Calculations on chalcopyrite magnesium silicon phosphide in I-42d, #122 (+0.75% shear strain between [100] and [001]) with MACE-MPA-0 (machine-learned potential) yield a strain energy E$_s$ of 0.169 meV per atom and a shear stress τ of 0.344 GPa.
Calculations on CdZn3Se4 in P-4m2 (+1.5% biaxial strain in the (110) plane) with hybrid DFT (HSE06) yield an atomic volume of 24.8 Å³ per atom.
With PET-MAD-S 1.6 (machine-learned potential), we obtain for Li2LaAlTe4 in P2/m an incompressibility of 35 GPa.
Calculations on cubic intermetallic ZrRuNiMg in F-43m, #216 with WC yield a density of states N(E) averaged over approximately E$_F$ ± 0.2 eV of 0.368 states/eV per atom and a mean Fermi speed of 3.414 10⁵ m/s.
Calculations on orthorhombic La$_2$GaTe (lanthanum gallium telluride) in Cmcm, #63 with DFT-PBEsol yield an incompressibility of 56 GPa.
Calculations on tetragonal intermetallic Ni$_2$AuIn in P4/mmm, #123 with optB88-vdW yield a formation energy per atom of -0.10 eV/atom.
Calculations on monoclinic GaTe in C2/m with HSE06+D3(BJ) yield a calculated smallest valence-to-conduction band gap at the same k-point of 1.702 eV. Experiment gives it a band gap of 1.7 eV (monoclinic).
With GLLB-SC, we obtain for trigonal Ca$_2$MgTe$_3$ (calcium magnesium telluride) in P-3m1, #164 a calculated smallest valence-to-conduction band gap at the same k-point of 4.020 eV.
With hybrid DFT (HSE06), we obtain for cubic intermetallic SrCu$_4$Ag in F-43m, #216 (on the lattice of SrPd4Ag) a calculated E$_g$ of 0.00 eV.
With DFT (LDA), we obtain for tetragonal AgBiOTe in P4/nmm, #129 a density of states N(E) averaged over approximately E$_F$ ± 0.2 eV of 0.067 states/eV per atom.
Calculations on rhombohedral SrAlGaB$_2$O$_7$ in R3, #146 (-1.5% biaxial strain in the (0001) plane) with MACE-MPA-0 (machine-learned potential) yield a lowest optical-branch frequency at the BZ center (negative for an imaginary mode) of 16.45 cm^-1.
With r2SCAN+rVV10, we obtain for cubic Mg$_6$TiO$_8$ (magnesium titanium oxide) in Fm-3m, #225 (+1.5% uniaxial strain along [001]) an atomic volume of 9.9 Å³ per atom.
Calculations on L12 Ni$_3$Fe with DFT-PBEsol yield a density of states N(E) averaged over approximately E$_F$ ± 0.2 eV of 0.732 states/eV per atom, a mean Fermi speed of 3.262 10⁵ m/s, an electron spin polarization in an energy window around E$_F$ of -59.26 % and a highest spin magnetic moment among all atomic sites of 2.871 μ_B. In the lab, it shows an ordered moment of 2.99 μB (Cu3Au type, for Fe, ordered state).
Calculations on tetragonal FeNi$_2$MgN (iron nickel magnesium nitride) in P4/mmm, #123 with DFT-PBEsol yield a density of states N(E) averaged over approximately E$_F$ ± 0.4 eV of 0.772 states/eV per atom, an electron spin polarization in an energy window around E$_F$ of 0.14 %, a highest Γ-point phonon frequency of the simulation cell of 772.6 cm^-1 and a highest spin magnetic moment among all atomic sites of 1.099 μ_B.
With OFR2, we obtain for orthorhombic ordered BaPdSi$_{0.5}$Ge$_{2.5}$ in Amm2, #38 a density of states N(E) averaged over approximately E$_F$ ± 0.2 eV of 0.359 states/eV per atom.
Calculations on Al2S3 in Imm2 with MVS yield a calculated E$_g$ of 2.72 eV. In experiments on Al2S3 (wurtzite), the band gap is 4.1 eV (298 K).
Calculations on hexagonal intermetallic TaRh$_2$ in P6$_3$/mmc, #194 with r2SCAN+SOC yield a density of states N(E) averaged over approximately E$_F$ ± 0.2 eV of 0.818 states/eV per atom.
Calculations on K4AuICl2 in P2/m with MACE-MPA-0 (machine-learned potential) yield an incompressibility of 15 GPa.
Calculations on trigonal ZrNb$_2$Te$_6$ (zirconium niobium telluride) in P-31m, #162 with rVV10 yield a formation energy per atom of -0.50 eV/atom.
Calculations on tetragonal intermetallic AlRh in I4$_1$/amd, #141 (on the lattice of AlCu) with SG4 (remark: doubtful) yield a product of resistivity and electron mean free path along the c direction of 7.228 10⁻¹⁶ Ω m².
With HSE03+SOC, we obtain for NaBiTi2O6 in R3 a lowest optical-branch frequency at the BZ center (negative for an imaginary mode) of 68.96 cm^-1.
With DFT (r2SCAN), we obtain for rhombohedral Ca3SiO5 in R3m (+1% uniaxial strain along [0001], other dimensions held) a calculated smallest valence-to-conduction band gap at the same k-point of 3.841 eV.
Calculations on hexagonal tungsten carbide (-3% biaxial strain in the (11-20) plane) with PET-MAD-S 1.6 (machine-learned potential) yield a strain energy E$_s$ of 47.82 meV per atom and a mean in-plane stress (negative in compression) of -24.70 GPa.
Calculations on LaPt3Zn2 in P6/mmm with DFT (r2SCAN) yield a lattice parameter along the a axis of 5.591 angstrom, a lattice constant c of 3.983 angstrom, a D$_{calc}$ of 13.16 g/cm³ and an avg. NN distance r$_{NN}$ of 2.674 angstrom.
Calculations on Li2LuO6I in R-3 (at 8 GPa) with DFT-PBEsol yield a total (electronic + ionic) dielectric constant of 13.4.
Calculations on Au2HPS4 in P1 (+1% biaxial strain in the (001) plane) with DFT (r2SCAN) yield a lowest optical-branch frequency at the BZ center (negative for an imaginary mode) of 44.87 cm^-1, a mean electronic dielectric constant ε$_∞$ of 4.734 and a direction-averaged n(0) of 2.176.
With mBJ, we obtain for tetragonal LaYV$_2$O$_8$ (lanthanum yttrium vanadium oxide) in I-4, #82 (-2% biaxial strain in the (100) plane) a calculated smallest valence-to-conduction band gap at the same k-point of 3.583 eV.
With DFT (r2SCAN), we obtain for Mg2Cd3S3Se2 in R3m (+1.5% biaxial strain in the (0001) plane) a strain energy E$_s$ of 3.381 meV per atom and a mean in-plane stress (negative in compression) of 1.390 GPa.
With DFT (LDA), we obtain for rhombohedral TiSHI in R3m, #160 an atomic volume of 16.3 Å³ per atom.
With r2SCAN+D3(BJ), we obtain for monoclinic vanadium diphosphide in C2/m, #12 (+1.6% uniaxial strain along [001], other dimensions held) a calculated E$_g$ of 0.00 eV.
Calculations on TiRuRhMg in F-43m with DFT (LDA) (remark: without LO-TO splitting) yield a highest Γ-point phonon frequency of 347 cm^-1.
With HSE06+D3(BJ), we obtain for orthorhombic ZrPbS$_3$Se in Cmc2$_1$, #36 an atomic volume of 23.0 Å³ per atom.